rev-vdW-DF2 run on the reaction CH3CH(CH3)OH* → CH3CH(CH3)O* + H* on Rh(111) precovered with 1.9 (Cp) per nm², 1.57 nm² cell (remark: this method missed its lab check on clean surfaces' barriers; the clean surface's cell may differ in width) finished: TS energy shift, covered minus clean surface, gas-referenced = -0.08 eV
rev-vdW-DF2 run on dissociation of adsorbed MoOCl4 into adsorbed MoCl4 and O on CO-precovered Mo(110) (5.3 CO per nm²), in-plane cell area 1.12 nm² (remark: this method missed its lab check on clean surfaces' barriers; the saddle has no imaginary mode on a rigid slab; the layer rearranges into a higher form than its reference, and a lower one may exist; further bonds break past the saddle) finished: TS energy shift, covered minus clean surface, gas-referenced = 0.82 eV
optB88-vdW//rev-vdW-DF2 run on the reaction Ir(MeCp)(chd)* → Ir(MeCp)* + chd* on Ir(211) precovered with 7.7 O per nm², 1.82 nm² cell, chd: 1,3-cyclohexadiene (remark: the same calculation in rev-vdW-DF2 missed its lab check on clean surfaces' barriers; the barrier may be far too high, as the path may not begin at the reactant's lowest pose; DFT didn't follow the whole path; it binds differently on the clean surface; the clean surface's value is doubtful) finished: TS energy shift, covered minus clean surface, gas-referenced = 2.54 eV
rev-vdW-DF2 run on reaction HI* → H* + I* on Ru(0001) precovered with 1.3 cod per nm², 1.59 nm² cell, cod: 1,5-cyclooctadiene (remark: this method missed its lab check on clean surfaces' barriers; the clean surface's value is doubtful; the saddle is mainly another motion than the bond's breaking; the clean surface's cell may differ in width) finished: TS energy shift, covered minus clean surface, gas-referenced = 0.21 eV
r²SCAN+rVV10//rev-vdW-DF2 run on Ti(C6H6)2* → Ti(C6H6)* + C6H6* step on Si-terminated C54 TiSi2(111) at an I pre-coverage of 5.5 nm⁻², in-plane cell area 1.82 nm² (remark: the same calculation in rev-vdW-DF2 missed its lab check on clean surfaces' barriers; DFT didn't follow the whole path; it binds differently on the clean surface; the clean surface's value is doubtful) finished: TS energy shift, covered minus clean surface, gas-referenced = -0.71 eV
rev-vdW-DF2 run on the reaction SiH2Cl2* → SiH2Cl* + Cl* on Si-terminated NbSi2(10-12) precovered with 7.8 CH3 per nm², 1.53 nm² cell (remark: this method missed its lab check on clean surfaces' barriers; the surface itself rearranges; the layer rearranges into a higher form than its reference, and a lower one may exist; may include a further rebuilding of the surface; it binds differently on the clean surface) finished: TS energy shift, covered minus clean surface, gas-referenced = 1.34 eV